Calculations on Br4 Pt1 Rb2 (I4/mmm) with r2SCAN+rVV10 yield an electron effective mass m* of 0.84 mₑ.